When a surface Ir atom (bonded to 9 Ir, and to C of the adsorbate; 1.1 Å below the adsorbate-free surface's top heavy atom) beside intact adsorbed dicobalt hexacarbonyl tert-butylacetylene on O-covered Ir(111) (0.25 ML, fcc sites, 2×2) (surface coverage 0.98 nm⁻²) is calculated with RPBE ΔSCF on r2SCAN+rVV10 geometries (remark: its lab check passed, but had no case like this; at best metastable, as a reacted form is lower), the Ir 4f7/2 core-level binding energy relative to E_F (calibrated against one experimental peak) is 60.56 eV and the XPS chemical shift of Ir 4f7/2 from the substrate component is -0.24 eV.